Calculated properties

[ωB97X-D3(BJ)] gaseous Rh(PF3)⁺, triplet, cation of: (trifluorophosphine)rhodium: Rh-P distance = 2.253 Å